Simulation summary

Crystal & System & Functional & Remark & ΔE of reaction with adsorbates at infinite separation [eV] \\
\hline
Ir(acac)2(ad) + O(ad) → Ir(CH3C(O)CC(CH3)O)(acac)(ad) + OH(ad) on the (111) face of iridium & acac: acetylacetonate & RPBE//rev-vdW-DF2 & this method puts whole depositions too far uphill & -0.36 \\